DFT results

[MS2] (100)-oriented cristobalite SiO2 surface [P4_12_12, tetragonal], 7.6 Å slab: IP = 8.09 eV [experiment: SiO2 (amorphous): ionisation energy = 9.4 eV]
[rev-vdW-DF2] Ge2Al2S5 [P-3m1, trigonal], nanosheet, 1-layer: mean distance to the closest neighbouring atom = 2.515 angstrom, thickness t measured between outermost atomic centres = 12.01 angstrom, a = 3.616 angstrom
[rev-vdW-DF2] BiSbSeTe2 [C2/m, monoclinic], nanosheet, 2-layer: m_e* = 0.08 mₑ
[r2SCAN meta-GGA] Ga2Al3P4As [Cm, monoclinic], neutral gallium vacancy defect (Vac(Ga)) (next to 3 As and 1 P), 30-atom supercell, referenced to the pure elements (remark: doubtful: it includes the strain energy of another functional's geometry): energy of formation = 3.90 eV